compound	system	method	remark	proportion of sites with a stable charge of 0 [%]	proportion of sites with a stable charge of +2 [%]
oxygen vacancy containing two hydrogen atoms, low-density amorphous InGaZnO4, 4.75 g/cc	8 sampled sites that can trap electrons, Fermi level at the conduction band minimum	HISS	a learned potential made the glass; not checked against measurements	62	38